Calculations on LaCoH₆ (lanthanum cobalt hydride) (space group R3̄m) with TPSS yield a formation energy of -0.39 eV per atom. With DFT (PBEsol), we obtain for Cs4Hg2PAs (space group P-6m2) a density of states within about 0.2 eV of the Fermi level of 0.770 states/eV per atom. Calculations on CuAl3P2Se2 (space group P-4m2) with AM05 yield a mean electron effective mass of 0.40 electron masses. Calculations on intermetallic PdCuGa₂ (space group Fm3̄m) with DFT (PBEsol) yield a density of states within about 0.2 eV of the Fermi level of 0.224 states/eV per atom, a mean Fermi velocity of 11.29 10⁵ m/s, an elastic constant C11 of 138.6 GPa, an elastic constant C12 of 138.8 GPa and an elastic constant C44 of 42.31 GPa. Calculations on HfSnGe2O8 (space group I-4) with HSE06 hybrid DFT yield a calculated smallest direct gap of 4.250 eV. With DFT-LDA, we obtain for ordered Ba₀.₅Sr₀.₅Zn₂ (space group Imm2) (remark: doubtful: it includes the strain energy of another functional's geometry) a formation energy of -0.18 eV per atom. With r2SCAN meta-GGA, we obtain for Al2AsSb (space group P-4m2) (+2.4% biaxial strain in the (001) plane, other dimensions held) an energy relative to the unstrained cell of 13.00 meV/atom and a mean in-plane stress, positive in tension of 3.168 GPa. Calculations on CdI2-type HfSe₂ (shear strain of +4.5% between the [11̄00] and [0001] directions) with MACE-MPA-0+D3(BJ) (machine-learned potential) yield a lowest optical phonon at the zone centre (negative if imaginary) of 121.0 cm⁻¹.